First-principles data

At the DFT-r2SCAN level, Zn2AlPTe2 (Cmc21) shows a ΔH$_{f}$ of -0.57 eV/atom.